amorphous SiBCN with 8% H (modelled as Si28B24N54C8H10), one NH3 molecule, at one cell's lowest site, centred 2.45 Å from the nearest atom of the undisturbed glass, closest contact H to N 1.75 Å, at rest / r2SCAN+rVV10 (remark: the glass is a bond-switching model; for the intact gas, which may also react with the glass) / harmonic wavenumber of the guest with the glass held still (highest mode) 3470 cm-1 / harmonic wavenumber of the guest with the glass held still (2nd highest mode) 3240 cm-1 / harmonic wavenumber of the guest with the glass held still (3rd highest mode) 2780 cm-1 / harmonic wavenumber of the guest with the glass held still (4th highest mode) 1590 cm-1 / harmonic wavenumber of the guest with the glass held still (5th highest mode) 1590 cm-1 / harmonic wavenumber of the guest with the glass held still (6th highest mode) 1360 cm-1